Within optB86b-vdW on r2SCAN geometries, Ga diffusion by exchange with a vacancy in rhodium aluminide (space group Pm-3m) (on Al's site, paired with a vacancy of Al, rich limits set by the pure elements or spontaneous vacancies, ignoring other compounds) (remark: the same calculation in r2SCAN missed its lab check; diffusion in real samples may be far faster) is found to have an activation energy of diffusion with equilibrium vacancies, Rh-rich of 1.88 eV and an activation energy of diffusion with equilibrium vacancies, Al-rich of 3.61 eV.
Within RPBE on r2SCAN geometries, Zr diffusion by exchange with a vacancy in molybdenum monophosphide (space group P-6m2) (on Mo's site, paired with a vacancy of Mo, rich limits set by the pure elements or spontaneous vacancies, ignoring other compounds) (remark: the same calculation in r2SCAN missed its lab check; a structure wasn't relaxed in its final electronic state; diffusion in real samples may be far faster) is found to have an activation energy of diffusion with equilibrium vacancies, Mo-rich of 5.88 eV and an activation energy of diffusion with equilibrium vacancies, P-rich of 4.63 eV.
Within DFT-r2SCAN, Al diffusion by exchange with a vacancy in titanium monosilicide (space group Pnma) (on Si's site, paired with a vacancy of Si, axes b < c < a, rich limits set by the pure elements or spontaneous vacancies, ignoring other compounds) (remark: this method missed its lab check; diffusion in real samples may be far faster) is found to have an activation energy of diffusion with equilibrium vacancies, Ti-rich of 4.30 eV and an activation energy of diffusion with equilibrium vacancies, Si-rich of 5.91 eV.
Zn diffusion by exchange with a vacancy in iridium dioxide (space group P42/mnm) (on Ir's site, paired with a vacancy of Ir, rich limits set by the pure elements or spontaneous vacancies, ignoring other compounds) was studied in DFT-r2SCAN (remark: this method missed its lab check; a structure wasn't relaxed in its final electronic state; diffusion in real samples may be far faster), where its activation energy of diffusion with equilibrium vacancies, Ir-rich equals 8.09 eV and its activation energy of diffusion with equilibrium vacancies, O-rich equals 5.23 eV.
Within DFT-r2SCAN, Mo diffusion by exchange with a vacancy in purple gold (space group Fm-3m) (on Al's site, paired with a vacancy of Al, rich limits set by the pure elements or spontaneous vacancies, ignoring other compounds) (remark: this method missed its lab check; may not be converged with the cell's size; diffusion in real samples may be far faster) is found to have an activation energy of diffusion with equilibrium vacancies, Au-rich of 2.18 eV and an activation energy of diffusion with equilibrium vacancies, Al-rich of 2.91 eV.
Within DFT-r2SCAN, Ag diffusion by exchange with a vacancy in titanium disilicide (space group Cmcm) (on Si's site, paired with a vacancy of Si, axes a < c < b, rich limits set by the pure elements or spontaneous vacancies, ignoring other compounds) (remark: this method missed its lab check; diffusion in real samples may be far faster) is found to have an activation energy of diffusion with equilibrium vacancies, Ti-rich of 1.04 eV and an activation energy of diffusion with equilibrium vacancies, Si-rich of 1.75 eV.
Ge diffusion by exchange with a vacancy in molybdenum monocarbide (space group P-6m2) (on Mo's site, paired with a vacancy of Mo, rich limits set by the pure elements or spontaneous vacancies, ignoring other compounds) was studied in PBEsol on r2SCAN geometries (remark: the same calculation in r2SCAN missed its lab check; diffusion in real samples may be far faster), where its activation energy of diffusion with equilibrium vacancies, Mo-rich equals 8.66 eV and its activation energy of diffusion with equilibrium vacancies, C-rich equals 8.21 eV.
Within optB86b-vdW on r2SCAN geometries, Fe diffusion by exchange with a vacancy in Ti2AlN (space group P63/mmc) (on Al's site, paired with a vacancy of Al) (remark: the same calculation in r2SCAN missed its lab check; diffusion in real samples may be far faster) is found to have an equilibrium-vacancy diffusion activation energy with μ_Al set to bulk Al of 3.95 eV.
Within PBEsol on r2SCAN geometries, Co diffusion by exchange with a vacancy in platinum dialuminide (space group Fm-3m) (on Al's site, paired with a vacancy of Al, rich limits set by the pure elements or spontaneous vacancies, ignoring other compounds) (remark: the same calculation in r2SCAN missed its lab check; diffusion in real samples may be far faster) is found to have an activation energy of diffusion with equilibrium vacancies, Pt-rich of 2.25 eV and an activation energy of diffusion with equilibrium vacancies, Al-rich of 3.55 eV.
Within DFT-r2SCAN, Be diffusion by exchange with a vacancy in copper (space group Fm-3m) (on Cu's site, paired with a vacancy of Cu) (remark: this method missed its lab check on differences between solutes) is found to have an activation energy of diffusion with equilibrium vacancies of 1.79 eV and an activation energy for diffusion with a frozen-in vacancy concentration of 0.63 eV.
Within optB86b-vdW on r2SCAN geometries, Ge migration by the vacancy mechanism in NbSi2 (space group P6222) (on Si's site, paired with a vacancy of Si, rich limits set by the pure elements or spontaneous vacancies, ignoring other compounds) (remark: the same calculation in r2SCAN missed its lab check; diffusion in real samples may be far faster) is found to have an activation energy of diffusion with equilibrium vacancies, Nb-rich of 2.28 eV and an activation energy of diffusion with equilibrium vacancies, Si-rich of 3.08 eV.
Within DFT-r2SCAN, K migration by the vacancy mechanism in Nb2N (space group P-31m) (on Nb's site, paired with a vacancy of Nb, rich limits set by the pure elements or spontaneous vacancies, ignoring other compounds) (remark: this method missed its lab check; diffusion in real samples may be far faster) is found to have an activation energy of diffusion with equilibrium vacancies, Nb-rich of 5.88 eV and an activation energy of diffusion with equilibrium vacancies, N-rich of 4.31 eV.